First-principles data

compound, space group, theory, unscreened plasma frequency [eV], Fermi-surface rms average of v_F [×10⁵ m/s], resistivity–mean free path product (ρλ) [×10⁻¹⁶ Ω m²], minimum unscreened plasma frequency [eV], ħω_p (max) [eV], ρ × λ (best axis) [×10⁻¹⁶ Ω m²]
Ba2LuO4, I4/mmm, r²SCAN, 1.73, 1.75, 33.6, 1.16, 1.96, 30.1
Nb₄Ir₅Zn, P4/mmm, r²SCAN, 6.59, 6.07, 7.38, 5.25, 7.17, 6.00